DFT results

compound  space group  system  method  remark  formation energy [eV]
GeSb2S4  -  neutral S on the Sb site (S(Sb)) (site 2 of 2) in a sheet, relative to the pure elements, supercell of 28 atoms  MACE-MPA-0 (machine-learned potential)  doubtful: it includes the strain energy of another functional's geometry  0.88
HfSiS  P4/nmm  neutral Si interstitial (Si(i)), biaxially strained by -1% in the (001) plane, supercell of 24 atoms, pure-element chemical potentials  DFT-PBE  doubtful: it includes the strain energy of another functional's geometry  5.98
CaSrF4  R-3m  neutral Ca vacancy (V(Ca)), relative to the pure elements, supercell of 24 atoms  DFT-PBEsol  -  13.87
HfNb2TiSi4  R3m  neutral Si vacancy (V(Si)) (next to 3 Hf and 3 Ti), relative to the pure elements, supercell of 32 atoms  LAK  doubtful: it includes the strain energy of another functional's geometry  1.58